{"compound": "a single Cl adatom on monolayer 1T-PtSe2", "method": "DFT (PBEsol)", "remark": "the same calculation in r2SCAN+rVV10 missed its lab check on barriers", "hopping diffusion barrier E_hop along the lowest-barrier direction [eV]": 0.184}